r²SCAN predicts that the B-for-Si substitution at an undercoordinated Si site (three Si–N back bonds, one dangling bond) near the interface in SiO$_{2}$-capped Si$_{3}$N$_{4}$ (z = 6.8 Å into amorphous Si$_{3}$N$_{4}$, with z = 0 at interface 1) (remark: one site in one model; a metastable level in HSE06; the carrier is trapped on other atoms nearby; the same calculation in HSE06 missed its lab check) has a thermodynamic transition level ε(-1/-2) relative to the valence band maximum of amorphous Si$_{3}$N$_{4}$ of 1.96 eV.